Sn3NbGa2N2 [P3m1] by HISS → volume 19.2 Å³/atom
ordered Ta0.25Nb0.75Ru [Imm2] by PET-OMAD-S (machine-learned potential) → transverse speed of sound in a polycrystal 2.065 km/s, elastic Debye temperature 279.6 K
Zr2N2O [I4/mmm] by TM → volume 17.8 Å³/atom
LuScGe2O7 [C2] by r2SCAN → mean electron mass 0.45 m_e